DFT results

[r²SCAN] amorphous InGaZnO4 (a-InGaZnO4), O atom (bonded to 3 In and 1 Zn; 3.36 Å from the defect) at an O vacancy (charge +2; the missing O was bonded to 1 In and 2 Ga; nearest metals In at 2.1 Å, Ga at 2.6 Å, Ga at 2.7 Å, Ga at 2.8 Å and Zn at 3.0 Å) (remark: such values missed their lab check; a learned potential made the glass; includes a lasting rearrangement of the glass): electric quadrupole coupling constant C_Q of the O-17 nucleus = -2.74 MHz, ηQ = 0.84